First-principles data

PBEsol on HSE06 geometries predicts that a complex of H in an interstitial position and a C atom occupying a Si lattice site in quartz (silica) (P3₂21) (charge 0, spin 1/2, about C1 symmetry, nucleus: O with 1 C at 1.33 Å and 1 Si at 1.60 Å, 1.33 Å from the atom with the most spin) (remark: this charge is never the stable one) has an isotropic ¹⁷O hyperfine coupling a of -56.6 MHz, an axial ¹⁷O hyperfine coupling b (A∥ = a + 2b) of -15.4 MHz, a quadrupole coupling eQVzz/h of ¹⁷O of -9.79 MHz and a net spin on the atom (in its Voronoi cell) of 0.099 electrons.

HSE06 hybrid DFT gives a complex of a N atom occupying an O lattice site and a Ge atom occupying an In lattice site in bixbyite indium oxide (charge +3, spin 1/2, on the In site with 6 O at a mean 2.19 Å, about C1 symmetry, nucleus: O with 1 N at 1.35 Å and 2 In at 2.30 to 2.33 Å, 1.35 Å from the atom with the most spin) an isotropic ¹⁷O hyperfine coupling a of -23.3 MHz, an axial ¹⁷O hyperfine coupling b (A∥ = a + 2b) of -39.9 MHz, a quadrupole coupling eQVzz/h of ¹⁷O of -11.5 MHz, a field-gradient asymmetry η of 0.88, a net spin on the atom (in its Voronoi cell) of 0.221 electrons and a net s spin on the atom (in its PAW sphere) of 0.004 electrons.

PBEsol on HSE06 geometries gives a Ni atom occupying a Hf lattice site in m-hafnium oxide (charge -2, spin 1, about C1 symmetry, nucleus: O with 1 Ni at 1.97 Å and 2 Hf at 1.97 to 2.06 Å, 1.97 Å from the atom with the most spin) an isotropic ¹⁷O hyperfine coupling a of -26.0 MHz, an axial ¹⁷O hyperfine coupling b (A∥ = a + 2b) of -6.99 MHz, a quadrupole coupling eQVzz/h of ¹⁷O of -1.60 MHz and a net spin on the atom (in its Voronoi cell) of 0.078 electrons.

PBEsol on HSE06 geometries gives a complex of F in an interstitial position and an O atom occupying a N lattice site in α-gallium nitride (charge +1, spin 1/2, about C1 symmetry, nucleus: O with 4 Ga at 1.94 to 2.14 Å, part of the defect, 3.91 Å from the atom with the most spin) (remark: this charge is never the stable one) an isotropic ¹⁷O hyperfine coupling a of 0.43 MHz, an axial ¹⁷O hyperfine coupling b (A∥ = a + 2b) of -0.50 MHz, a quadrupole coupling eQVzz/h of ¹⁷O of -2.24 MHz and a net spin on the atom (in its Voronoi cell) of 0.002 electrons.

r2SCAN on HSE06 geometries predicts that an oxygen divacancy in ordered Hf₀.₅Zr₀.₅O₂ (Pc) (polar orthorhombic phase, Hf and Zr in alternate (001) planes, charge -1, spin 1/2, on the O site with 2 Hf and 2 Zr at a mean 2.19 Å and the O site with 2 Hf and 2 Zr at a mean 2.19 Å, about C1 symmetry, nucleus: O with 2 Zr at 2.02 to 2.19 Å and 1 Hf at 2.09 Å, 3.6 Å from the atom with the most spin) (remark: this charge is never the stable one; in a test radical the isotropic part was over 25% off the all-electron value) has an isotropic ¹⁷O hyperfine coupling a of -9.77 MHz and an axial ¹⁷O hyperfine coupling b (A∥ = a + 2b) of -1.87 MHz.

DD-PBE0 on HSE06 geometries predicts that a N atom occupying an O lattice site in α-quartz germanium dioxide (P3₁21) (charge +1, spin 1, about C1 symmetry, nucleus: O with 2 Ge at 1.72 to 1.76 Å, 2.85 Å from the atom with the most spin) (remark: a lower, rearranged state exists) has an isotropic ¹⁷O hyperfine coupling a of -1.91 MHz, an axial ¹⁷O hyperfine coupling b (A∥ = a + 2b) of -1.59 MHz, a quadrupole coupling eQVzz/h of ¹⁷O of -7.64 MHz and a net spin on the atom (in its Voronoi cell) of 0.014 electrons.

DD-PBE0 on HSE06 geometries gives a Zr vacancy in zircon-type ZrSiO₄ (charge -3, spin 1/2, about Cs symmetry, nucleus: O with 1 Si at 1.61 Å and 2 Zr at 2.15 to 2.30 Å, 2.73 Å from the atom with the most spin, mean of 2 alike) (remark: this charge is never the stable one; the state is in doubt) an isotropic ¹⁷O hyperfine coupling a of -1.22 MHz, an axial ¹⁷O hyperfine coupling b (A∥ = a + 2b) of -4.26 MHz, a quadrupole coupling eQVzz/h of ¹⁷O of -2.80 MHz and a net spin on the atom (in its Voronoi cell) of 0.021 electrons.

r2SCAN on HSE06 geometries gives a complex of an O vacancy and a N atom occupying an O lattice site in IGZO (P2/m) (Ga and Zn ordered in rows, charge 0, spin 1/2, on the O site with 2 Ga and 2 Zn at a mean 1.99 Å and the O site with 2 Ga and 2 Zn at a mean 2.03 Å, about C1 symmetry, nucleus: O with 1 Ga at 1.93 Å and 3 In at 2.22 to 2.23 Å, 1.93 Å from the atom with the most spin) (remark: this charge is never the stable one; in a test radical the isotropic part was over 25% off the all-electron value) an isotropic ¹⁷O hyperfine coupling a of -73.5 MHz and an axial ¹⁷O hyperfine coupling b (A∥ = a + 2b) of -8.95 MHz.

PBEsol on HSE06 geometries gives an O vacancy in theta-alumina (charge +1, spin 1/2, on the O site with 3 Al at a mean 1.83 Å, about Cs symmetry, nucleus: O with 4 Al at 1.84 to 1.99 Å, 4.19 Å from the atom with the most spin) (remark: this charge is never the stable one) an isotropic ¹⁷O hyperfine coupling a of -23.7 MHz, an axial ¹⁷O hyperfine coupling b (A∥ = a + 2b) of -3.16 MHz, a quadrupole coupling eQVzz/h of ¹⁷O of -1.71 MHz and a net spin on the atom (in its Voronoi cell) of 0.027 electrons.

r2SCAN on HSE06 geometries gives a Fe atom occupying a Ti lattice site in anatase (titanium dioxide) (charge +2, spin 2, about Cs symmetry, nucleus: O with 1 Fe at 1.84 Å and 2 Ti at 1.98 Å, 1.84 Å from the atom with the most spin) (remark: a lower, rearranged state exists; in a test radical the isotropic part was over 25% off the all-electron value) an isotropic ¹⁷O hyperfine coupling a of -3.26 MHz and an axial ¹⁷O hyperfine coupling b (A∥ = a + 2b) of -4.79 MHz.

HSE06 hybrid DFT gives F on O's site next to a vacancy of Ga in β-Ga2O3 (C2/m) (charge -1, spin 1/2, on the Ga site with 4 O at a mean 1.84 Å and the O site with 3 Ga at a mean 1.91 Å, about Cs symmetry, nucleus: O with 4 Ga at 1.88 to 2.10 Å, 2.73 Å from the atom with the most spin, mean of 2 alike) an isotropic ¹⁷O hyperfine coupling a of -4.58 MHz, an axial ¹⁷O hyperfine coupling b (A∥ = a + 2b) of -4.73 MHz, a quadrupole coupling eQVzz/h of ¹⁷O of -2.28 MHz, a field-gradient asymmetry η of 0.40, a net spin on the atom (in its Voronoi cell) of 0.024 electrons and a net s spin on the atom (in its PAW sphere) of 0.001 electrons.

DD-PBE0 on HSE06 geometries predicts that a Si-on-Hf antisite defect in hafnon (hafnium silicate) (charge -1, spin 1/2, about C1 symmetry, nucleus: O with 2 Si at 1.67 to 1.78 Å and 1 Hf at 2.22 Å, 1.78 Å from the atom with the most spin) has an isotropic ¹⁷O hyperfine coupling a of -20.0 MHz, an axial ¹⁷O hyperfine coupling b (A∥ = a + 2b) of -6.01 MHz, a quadrupole coupling eQVzz/h of ¹⁷O of 4.39 MHz and a net spin on the atom (in its Voronoi cell) of 0.032 electrons.

DD-PBE0 on HSE06 geometries predicts that N on O's site in MgO (Fm-3m) (charge +1, spin 1, about D3d symmetry, nucleus: O with 6 Mg at 2.10 to 2.15 Å, 2.92 Å from the atom with the most spin, mean of 6 alike) has an isotropic ¹⁷O hyperfine coupling a of -4.47 MHz, an axial ¹⁷O hyperfine coupling b (A∥ = a + 2b) of -4.49 MHz, a quadrupole coupling eQVzz/h of ¹⁷O of -1.03 MHz and a net spin on the atom (in its Voronoi cell) of 0.047 electrons.

PBEsol on HSE06 geometries gives a vacancy of O next to a vacancy of Zn in wurtzite ZnO (P63mc) (charge +2, spin 1, about Cs symmetry, nucleus: O with 3 Zn at 1.90 to 1.91 Å, 3.38 Å from the atom with the most spin) an isotropic ¹⁷O hyperfine coupling a of -4.76 MHz, an axial ¹⁷O hyperfine coupling b (A∥ = a + 2b) of -7.02 MHz, a quadrupole coupling eQVzz/h of ¹⁷O of 2.05 MHz and a net spin on the atom (in its Voronoi cell) of 0.121 electrons.

HSE06 hybrid DFT predicts that a complex of an O atom occupying a C lattice site and a N atom occupying a C lattice site in 4H-silicon carbide (4H polytype, charge 0, spin 1/2, on the hexagonal site of C and the quasi-cubic site of C, about Cs symmetry, nucleus: O with 2 Si at 1.66 Å, part of the defect, 2.4 Å from the atom with the most spin) (remark: this charge is never the stable one) has an isotropic ¹⁷O hyperfine coupling a of -59.6 MHz, an axial ¹⁷O hyperfine coupling b (A∥ = a + 2b) of -12.0 MHz, a quadrupole coupling eQVzz/h of ¹⁷O of -5.50 MHz, a field-gradient asymmetry η of 0.31, a net spin on the atom (in its Voronoi cell) of 0.086 electrons and a net s spin on the atom (in its PAW sphere) of 0.007 electrons.

PBEsol on HSE06 geometries predicts that the Zr self-interstitial in baddeleyite (zirconia) (charge +3, spin 1/2, about C1 symmetry, nucleus: O with 4 Zr at 2.03 to 2.25 Å, 2.03 Å from the atom with the most spin) has an isotropic ¹⁷O hyperfine coupling a of -0.47 MHz, an axial ¹⁷O hyperfine coupling b (A∥ = a + 2b) of -4.06 MHz, a quadrupole coupling eQVzz/h of ¹⁷O of -2.00 MHz and a net spin on the atom (in its Voronoi cell) of 0.032 electrons.

DD-PBE0 on HSE06 geometries predicts that a P atom occupying a Si lattice site in disilicon dinitride oxide (Cmc2₁) (charge 0, spin 1/2, about C1 symmetry, nucleus: O with 2 Si at 1.61 Å, 3.82 Å from the atom with the most spin) (remark: this charge is never the stable one) has an isotropic ¹⁷O hyperfine coupling a of -6.93 MHz, an axial ¹⁷O hyperfine coupling b (A∥ = a + 2b) of -0.63 MHz, a quadrupole coupling eQVzz/h of ¹⁷O of -5.24 MHz and a net spin on the atom (in its Voronoi cell) of 0.006 electrons.

r2SCAN on HSE06 geometries predicts that a Mg atom occupying a Sn lattice site in rutile tin dioxide (charge -1, spin 1/2, about Cs symmetry, nucleus: O with 2 Sn at 2.01 to 2.02 Å and 1 Mg at 2.08 Å, 2.92 Å from the atom with the most spin, mean of 2 alike) (remark: in a test radical the isotropic part was over 25% off the all-electron value) has an isotropic ¹⁷O hyperfine coupling a of -7.30 MHz and an axial ¹⁷O hyperfine coupling b (A∥ = a + 2b) of -8.36 MHz.